Calculated properties

Pd(111) deposited on orthorhombic perovskite-structured YAlO₃(100)
functional: r2SCAN+rVV10
spacing: 1.95 Å

ScAl₃ on AlGaAs₂(001)
functional: r2SCAN
interface energy: 0.35 J/m²